DFT results

| Formula | Symmetry | System | Functional | Remark | Result |
|---|---|---|---|---|---|
| amorphous Al2O3 with 7.2 OH per nm² | - | B2H6 adsorbed, 1.11 nm² cell | transition-state theory on r2SCAN+rVV10 | not checked against measurements; includes a surface proton's move; one patch of a glass that a learned potential made; the slab has a lower form | Arrhenius activation energy for molecular desorption (250 °C) 0.41 eV; base-10 logarithm of the Arrhenius A factor for non-dissociative desorption in s⁻¹ at 250 °C 15.1; log10 of the rate coefficient for molecular desorption in s⁻¹ at 150 °C 10.2; log10 of the rate coefficient for molecular desorption in s⁻¹ at 250 °C 11.2; log10 of the rate coefficient for molecular desorption in s⁻¹ at 350 °C 11.8; log10 of the rate coefficient for molecular desorption in s⁻¹ at 450 °C 12.2 |
| amorphous multicomponent oxide with In, Ga and Zn cations in a mole ratio of 3:1:1 | - | In atom (bonded to 6 O; 3.42 Å from the defect) at interstitial H (charge -1; as a hydroxyl; nearest metals In at 2.7 Å, In at 2.8 Å, In at 2.9 Å, Ga at 2.9 Å and Zn at 3.1 Å) | HSE06 on r2SCAN geometries | such values missed their lab check, which had only other elements; a learned potential made the glass; it may ionize in a larger cell; metals trap two of the electrons, and in HSE06 such forms are almost never as stable as charge +1; includes a lasting rearrangement of the glass | C_Q(¹¹⁵In) -152 MHz |
| gas-phase reaction TaF5 + H2S → TaF4(SH) + HF | - | - | ωB97M-V//PBE0-D3(BJ) | not checked against measurements; the saddle lies below the separated products; the barrier from the reactants' complex may be much higher | Δ‡H (one step, 298 K, from separated reactants) 36.0 kJ/mol; Gibbs free energy of activation at 298 K and 1 bar (one step, relative to separated reactants) 80 kJ/mol; Gibbs free energy of activation at 500 K and 1 bar (one step, relative to separated reactants) 109 kJ/mol; Gibbs free energy of activation at 700 K and 1 bar (one step, relative to separated reactants) 138 kJ/mol |
| interstitial F in amorphous In-Zn oxide (In:Zn = 2:1) | - | charge -1, as a fluoride ion, with F bonded to In at 2.08 Å, In at 2.10 Å | DFT-r2SCAN | a learned potential made the glass | ω_max of the defect (harmonic, host fixed) 507 1/cm; atoms-in-molecules (AIM) charge on that fluorine atom -0.80 e |
| V_O-2H complex in a-InGaZnO with In:Ga:Zn = 2:1:2 | - | mean over sites | HISS + transition-state theory with r2SCAN prefactors | a learned potential made the glass; not checked against measurements; a larger cell would probably lower r2SCAN's barrier at some sites | log10 of the lowest-barrier reaction rate (per second) from two H on metals to H2 at 100 °C in charge state 0 -10.3; log10 of the lowest-barrier reaction rate (per second) from two H on metals to H2 at 250 °C in charge state 0 -3.5; log10 of the lowest-barrier reaction rate (per second) from two H on metals to H2 at 400 °C in charge state 0 0.3 |
| wurtzite Al0.67Sc0.33N(0001) capacitor with short-circuited Pt(111) electrodes | - | 8 cation planes thick, ordered alloy with zigzag chains of the rarer cation, fcc Pt strained to fit the film, abrupt single-domain model, with 1/3 H added for each outermost cation at its top interface, polarized toward the top interface | PBEsol on r2SCAN+rVV10 geometries | not checked against measurements | electric field across the film thickness (negative when opposing the polarisation) 1.4 MV/cm |
| hydrogenated amorphous silicon carbonitride (SiCN:H) with 39% H (modelled as Si36N22C28H54) | - | reaction Si-H + H2S → Si-SH + H2 of one molecule with one Si-H bond, at one 1.5 Å bond picked for a low transition state, with the attacked Si bonded to 2 H, 1 N and 1 C, and the leaving H to 1 Si | r2SCAN+rVV10 | the glass is a bond-switching model | change in zero-point energy on forming the prereaction complex from the gas-phase molecule and the empty glass 0.04 eV; ΔE_ZPE at the TS (vs. free gas + empty glass) -0.01 eV; ZPVE correction to the reaction energy (free molecule and guest-free glass as reactants, by-product released to the gas phase) -0.10 eV |
| bare monoclinic-phase HfO2 (-111) substrate | - | surface O atom (bonded to 2 Hf, and to Si of the adsorbate; 0.1 Å above the adsorbate-free surface's top heavy atom) beside reacted Si2H6 (split into SiH3 (on O) and SiH3 (on Hf)), coverage 0.76 per nm² | HSE06 ΔSCF on r2SCAN+rVV10 geometries | its lab check passed, but had no case like this; other products may be lower | O 1s core ionization energy (relative to the vacuum level of the surface with no adsorbate, calibrated using one experimental peak) 536.62 eV; oxygen 1s core-electron binding energy shift (ΔCEBE) from the same level in the substrate 1.14 eV |
| β-trisilicon tetranitride | - | Y replacing Si (YSi), charge -1, no free-carrier scattering, averaged over directions | PBEsol (partly with r2SCAN force constants) + T-matrix and Boltzmann transport | the same calculation in r2SCAN missed its lab check on dopants that give free carriers; the defect's scattering is probably a little low; this method makes the pure crystal's conductivity far too high; a defect's relative effect may be much too large | threshold defect concentration (10% decrease in lattice thermal conductivity κ_lat, 300 K) 1.9e+18 cm⁻³; threshold defect concentration (50% decrease in lattice thermal conductivity κ_lat, 300 K) 2.9e+19 cm⁻³ |
| low-density a-InGaZnO4 model with ρ = 5.53 g·cm⁻³ | - | Zn atom (neighbours O at 1.98, 2.05, 2.08 and 2.09 Å; H at 1.75 Å; nearest metal Ga at 3.03 Å; 1.75 Å from the defect) at interstitial H (charge -1; as H on metal; nearest metals Zn at 1.8 Å, In at 1.9 Å, Ga at 2.6 Å, Zn at 2.7 Å and Ga at 3.4 Å) | DFT-r2SCAN | such values missed their lab check; a learned potential made the glass; usually not the lowest form at this charge | C_Q(⁶⁷Zn) 19.0 MHz; quadrupolar asymmetry parameter ηQ 0.40 |
| tetragonal rutile tin(IV) oxide | - | Al replacing Sn (AlSn) | DFT-HSE06 | - | shortest Al–O separation, defect charge +2 1.77 angstrom; displacement of Al from the lattice site in charge state +2 0.37 angstrom; shortest Al–O separation, defect charge +1 1.81 angstrom; displacement of Al from the lattice site in charge state +1 0.30 angstrom; shortest Al–O separation, defect charge 0 1.86 angstrom; displacement of Al from the lattice site in charge state 0 0.18 angstrom |
| amorphous Al2O3 on monolayer WSe2 | - | Al atom (bonded to 5 O at 1.72 to 2.12 Å; 5.0 Å into the amorphous Al2O3 from the interface) in a stack | HSE06 ΔSCF on HSE06+D3(BJ) geometries | atoms' shifts narrowly missed their lab check; one small model of the interface; the frozen core made Al's shifts 12% off in test molecules | Al 2p XPS peak shift towards higher binding energy from the average position inside the amorphous Al2O3 0.00 eV |
| carborundum | #186 | cleavage on the (10-10) plane, 4H polytype, cut between atomic planes 0.89 Å apart, with Si and C outermost on both sides | PBEsol on rescaled r2SCAN geometries | not checked against measurements; may be of another magnetic state | relaxed W_sep (1×1 cell, total for the two surfaces) 6.19 J m-2; rigid W_sep (both faces together, unrelaxed) 7.34 J m-2; critical stress σc for rigid cleavage, estimated at the r²SCAN peak-stress opening 54.5 GPa |
| the gas-phase dissociative ionization e⁻ + WS → W⁺ + S + 2 e⁻ | - | - | B2GP-PLYP-D3(BJ)//ωB97X-D3(BJ) | not checked against measurements; a ground state's spin is unsure; spin-contaminated | thermochemical threshold at 0 K 12.88 eV |
| unsupported 8-cation-layer (101) slab cleaved from ferroelectric o-ZrO2 (Pca21) | - | polar axis c, with 3 HCl taken up on each face per 37 Å² cell | LDA on r2SCAN+rVV10 geometries | not checked against measurements; it may have no barrier to the lower form; sensitive to the arrangement of H; only metastable | vacuum-level shift on going from the negatively to the positively polarised face -0.34 eV |
| an N dangling bond (backed by three Ga) with added F near the interface of Al2O3 on GaN(0001) | - | 1.3 Å into the GaN from interface 2, the N face, (000-1), of GaN against Al2O3 | DFT-HSE06 | one site in one model; the site was built around H, so may be tight; a lower structure may be missing; the passivant doesn't stay bonded at the defect; the defect moves or rebonds away from this site; not checked against measurements | passivation energy referenced to molecular F2 (negative = exothermic, EF at mid-gap of GaN) -1.53 eV; passivation reaction energy (negative if exothermic) from HF, releasing 1/2 H2 (Fermi level at mid-gap of GaN) 1.37 eV |